Computed values

Formula	Space group	Functional	Mean Mg-site bond distance (CN = 5) [Å]
MgHfSiO₅	C2/c, monoclinic	r²SCAN	2.158